Compound & Symmetry & System & Functional & Remark & Result & lab value \\
\hline
(11-20)-oriented Hf2CSb surface & P63/mmc, hexagonal & 5.1 Å thick film & PET-OMat-S (machine-learned potential) & - & surface energy γ 1.78 J/m² & - \\
(11-20)-oriented AuCrTe2 surface & R-3m, rhombohedral & 5.9 Å thick film & HSE12s & - & calculated band-gap energy 0.00 eV & - \\
Mn3Fe4 & I4/mmm, tetragonal & - & PET-OMat-S (machine-learned potential) & - & enthalpy of formation 0.05 eV per atom & - \\
Zr2SnPt3Se6Te6 & Cm, monoclinic & - & rVV10 & - & calculated density 7.412 g/cm³; mean nearest-neighbor separation 2.732 Å; cell length a 35.80 Å; b-axis lattice constant 3.953 Å; cell length c 6.854 Å; interaxial angle β in the conventional cell 100.8 deg & - \\
HfPtGa & P-62c, hexagonal & Sc_Hf, 1 out of 12 & hybrid DFT (HSE06) & doubtful: it includes the strain energy of another functional's geometry & substitution energy E_sub -0.40 eV & - \\
Zr7CN6 & C2/m, monoclinic & neutral V_N (site 1 of 3), 42-atom simulation cell & DFT-PBEsol & - & N(E) within ~0.4 eV of EF 0.316 states/eV per atom & - \\
RaB2SnO6 & R-3, rhombohedral & - & PBEsol0 & - & calculated widest band gap in the vicinity of the Fermi level 6.153 eV; calculated gap between the highest occupied and lowest unoccupied levels 6.153 eV & - \\
Cs2PbSbH & P21/m & - & r2SCAN+rVV10 & - & hole effective mass (harmonic mean over directions) 0.632 m₀ & - \\
(0 1 0)-oriented MgBi2O4 surface & C2/m, monoclinic & 5.0 Å thick film & DFT (r2SCAN) & - & EA 3.30 eV & - \\
Na2LaReN4 & C2, monoclinic & - & DFT (r2SCAN) & - & absorption edge at α = 10 μm⁻¹ 2.627 eV; reflectance at 589 nm 22.41 %; index of refraction at 589 nm 2.798; extinction coefficient k at 589 nm 0.008; index of refraction at 193 nm 2.250; extinction coefficient k at 193 nm 0.977 & - \\
CsS & P-62m, hexagonal & - & DFT (r2SCAN) & - & electron effective mass m* 0.60 m₀ & - \\
(1 0 0)-oriented Sc5SiSe4 surface & I4/m, tetragonal & 12.8 Å thick film & HSEsol & - & WF 2.95 eV & - \\
gallium vanadate (GaVO4) & C2/m, monoclinic & (0 0 1) surface plane, 6.2 Å thick film & hybrid DFT (HSE06) & - & mean nearest-neighbor separation 1.765 Å; film thickness (nucleus to nucleus) 4.556 Å; minimum nearest-neighbour distance 1.627 Å & - \\
La2IrPd & P4/mmm & (110) surface, 5.0 Å film & HSEsol & doubtful: it includes the strain energy of another functional's geometry & surface energy γ 0.75 J/m² & - \\
LuRhSn & P31m, trigonal & - & r2SCAN+SOC & - & N(E) within ~0.4 eV of EF 0.520 states/eV per atom & - \\
CsO3Cl & R3m, rhombohedral & - & HSE06@PBE & - & calculated widest band gap in the vicinity of the Fermi level 6.983 eV; calculated gap between the highest occupied and lowest unoccupied levels 6.983 eV & - \\
(1 0 0)-oriented YbAu2Si2 surface & I4/mmm, tetragonal & 8.5 Å thick film & DFT-PBEsol & - & surface energy γ 1.18 J/m² & - \\
YCuAl & P-62m, hexagonal & - & mBEEF & doubtful: it includes the strain energy of another functional's geometry & enthalpy of formation -0.52 eV per atom & - \\
pentamagnesium digallide (Mg5Ga2) & C2/c, monoclinic & Cd_Ga, 1 out of 8 & OFR2 & - & substitution energy E_sub 0.33 eV & - \\
YWN3 & Pmc21, orthorhombic & - & HISS & - & calculated Eg (direct) 3.543 eV & - \\
Co3PdFe & Cmcm, orthorhombic & - & DFT (LDA) & doubtful: it includes the strain energy of another functional's geometry & enthalpy of formation 0.09 eV per atom & - \\
hexagonal GOS & - & - & HISS & - & magnetic moment per atom 2.80 μB per atom & - \\
YPt2Pd & P4/mmm & - & HISS & - & N(E) within ~0.4 eV of EF 0.390 states/eV per atom & - \\
Ca4GeTeSe4 & I4/m, tetragonal & - & hybrid DFT (HSE06) & - & calculated density 4.201 g/cm³; mean nearest-neighbor separation 2.917 Å; cell length a 9.471 Å; cell length c 5.961 Å; mean Se–neighbor distance (6 nearest neighbors) 2.975 Å; mean Te–neighbor distance (6 nearest neighbors) 3.058 Å & - \\
InAlBP3 & Pmn21 & - & HISS & - & calculated Eg (direct) 1.453 eV; hole effective mass (harmonic mean over directions) 0.298 m₀ & - \\
VPtSSe3 & Cm, monoclinic & atomically thin sheet, 2L & rVV10 & - & mean nearest-neighbor separation 2.444 Å; out-of-plane distance between the outermost atoms 9.045 Å; mean spacing of neighbouring layers 5.701 Å & - \\
(1 0 0)-oriented BaMn2Ge2 surface & I4/mmm, tetragonal & 4.0 Å thick film & DFT (r2SCAN) & - & N(E) within ~0.2 eV of EF 0.593 states/eV per atom; near-EF spin polarization -36.24 %; maximum atom-resolved spin moment 3.751 μ_B & - \\
(0 0 1)-oriented fcc nickel surface & - & 12.1 Å thick film & DFT (r2SCAN) & - & WF 4.97 eV & work function 5.22 eV ((001) face) \\
NaIBr2 & P63/mmc & Te substituting for Br, 1 in 16 & r2SCAN+D3(BJ)-ATM & - & substitution energy E_sub 1.91 eV & - \\
AuCu4Sn3 & Pmm2, orthorhombic & Ag_Au, 1 out of 4 & hybrid DFT (HSE06) & - & N(E) within ~0.4 eV of EF 0.315 states/eV per atom & - \\
Pd6SiSb2 & P-62m, hexagonal & - & DFT (LDA) & doubtful: it includes the strain energy of another functional's geometry & enthalpy of formation -0.50 eV per atom & - \\
V2MoAu & P4/mmm, tetragonal & - & r2SCAN+D3(BJ)-ATM & - & N(E) within ~0.4 eV of EF 1.037 states/eV per atom & - \\